Computed values

Within RPBE//rev-vdW-DF2, W(CH₃)Cl₄ adsorbed on the W (110) facet (remark: the same calculation in rev-vdW-DF2 missed its lab check) is found to have a formation energy relative to W(s), CH₄(g), HCl(g) and H₂(g) of -2.68 eV.

Within HSE06, an interstitial O₂ molecule in 1:3:2 amorphous In-Ga-Zn oxide (ratio In:Ga:Zn) (EF at the conduction band minimum, O₂ gas reservoir, average for sites adjoining voids) (remark: a learned potential made the glass; not checked against measurements, and a related check on crystals missed; without dispersion) is found to have a defect formation energy, q = 0 of 1.08 eV, a defect formation energy, q = -1 of 0.30 eV and a defect formation energy, q = -2 of -0.36 eV.

Within HISS, interstitial F in amorphous In-Ga-Zn oxide (In:Ga:Zn = 5:1:3) (at a site where it rests at charge -1 as a fluoride ion, with F bonded to Zn at 2.00 Å, In at 2.24 Å, In at 2.57 Å, Fermi level at the conduction band minimum, against ½F2) (remark: a learned potential made the glass; not checked against measurements; one site in one model) is found to have a defect formation energy, q = -1 of -3.15 eV.

Within RPBE//rev-vdW-DF2, Al(CH₃)₃I adsorbed on the Mo (110) facet (remark: the same calculation in rev-vdW-DF2 missed its lab check; an adsorbate has partly split; a pose with a barely broken bond is lower; some starts fell apart, so it may be short-lived) is found to have a formation energy relative to Al(s), CH₄(g), HI(g) and H₂(g) of 0.42 eV.

Within optB88-vdW//rev-vdW-DF2, Pt(CH3)2 adsorbed on Si-terminated PtSi(011) (axes b < a < c) (remark: the same calculation in rev-vdW-DF2 missed its lab check; a pose with a barely broken bond is lower; some starts fell apart, so it may be short-lived) is found to have a formation energy E_f with respect to solid platinum and gaseous CH₄ and H₂ of 0.73 eV.

SiHCl(ads) on the mixed Sc–Si termination of ScSi(010) (unit cell edges c < a < b) was studied in optB88-vdW//rev-vdW-DF2 (remark: the same calculation in rev-vdW-DF2 missed its lab check; some starts fell apart, so it may be short-lived), where its formation energy E_f with respect to gaseous SiH₄, HCl and H₂ equals -1.66 eV.

Within r2SCAN+rVV10//rev-vdW-DF2, IrO(hfac) adsorbed on Ir(111) (hfac: hexafluoroacetylacetonate) (remark: the same calculation in rev-vdW-DF2 missed its lab check) is found to have a reaction energy of formation from solid iridium and the gases H₂O, CH₄, HF and H₂ of 10.71 eV.

O_ad on the Si-terminated (112) facet of tetragonal MoSi₂ was studied in optB88-vdW//rev-vdW-DF2 (remark: the same calculation in rev-vdW-DF2 missed its lab check), where its formation energy ΔEf with respect to gaseous H₂O and H₂ equals -1.02 eV.

substitutional Cl on the O site in amorphous In-Zn-O (In:Zn = 1:2) (n-type limit (EF at the CBM), ½Cl₂ and ½O₂ reservoirs, O site with pre-defect bonds Zn–O 1.92, 1.99, 2.08 Å and In–O 2.10 Å) was studied in r²SCAN (remark: a learned potential made the glass; not checked against measurements; one site in one model; the ion has left its site, so it's more like an interstitial near a neutral vacancy; in a larger cell the conduction band may take its electrons), where its defect formation energy, q = -1 equals 4.28 eV.

CH₂C(C)C(C)CO adsorbed on the Ru (0001) facet was studied in RPBE//rev-vdW-DF2 (remark: the same calculation in rev-vdW-DF2 missed its lab check), where its formation energy E_f with respect to gaseous CH₄, H₂O and H₂ equals 9.19 eV.

Within r²SCAN, N_O in amorphous In-Ga-Zn-O (In:Ga:Zn = 1:4:1) (O site with bonds to Ga (1.82, 1.83 Å) and Zn (2.02 Å) before defect formation, εF at the CBM, μ = ½E(N₂) and ½E(O₂)) (remark: a learned potential made the glass; not checked against measurements, and a related check on crystals missed; a single hole may be bound too weakly; one site in one model) is found to have a defect formation energy, q = 0 of 4.22 eV.

Within rev-vdW-DF2, adsorbed NH on Co/Si-terminated CoSi(100) (remark: this method missed its lab check) is found to have a formation energy ΔEf with respect to gaseous NH₃ and H₂ of -0.11 eV.

EtCp adsorbed on Rh(211) was studied in optB88-vdW//rev-vdW-DF2 (remark: the same calculation in rev-vdW-DF2 missed its lab check), where its formation energy ΔEf with respect to gaseous CH₄ and H₂ equals 4.45 eV.

an interstitial O₂ molecule in 2:1:3 amorphous In-Ga-Zn oxide (ratio In:Ga:Zn) (cavity-adjacent site, triplet η¹-O₂ when q = 0, terminal O not metal-coordinated, bound O at r(Zn–O) = 2.19 Å, EC − EF = 0, relative to O₂(g)) was studied in r²SCAN (remark: a learned potential made the glass; not checked against measurements, and a related check on crystals missed; without dispersion; one site in one model), where its defect formation energy, q = 0 equals 0.79 eV, its defect formation energy, q = -1 equals 0.11 eV and its defect formation energy, q = -2 equals -0.23 eV.

CH₃C(C)N adsorbed on the Co (0001) facet was studied in RPBE//rev-vdW-DF2 (remark: the same calculation in rev-vdW-DF2 missed its lab check), where its formation energy E_f with respect to gaseous CH₄, NH₃ and H₂ equals 4.85 eV.

interstitial F in amorphous InGaZnO4 of low density (5.53 g/cm³) (at a site where it rests at charge -1 as a fluoride ion, with F bonded to Zn at 1.98 Å, In at 2.09 Å, Fermi level at the conduction band minimum, against ½F2) was studied in HSE06 (relaxed in HSE06) (remark: a learned potential made the glass; not checked against measurements; one site in one model), where its defect formation energy, q = -1 equals -3.71 eV.